DFT results

AsS (Cmc21) by PET-OMat-S (machine-learned potential) (remark: doubtful: it includes the strain energy of another functional's geometry) → energy relative to the C2/c structure 242.5 meV/atom
Mg2Al (Cmcm) by DFT (LDA) (remark: doubtful: it includes the strain energy of another functional's geometry) → energy relative to the C2/c structure 1.15 meV/atom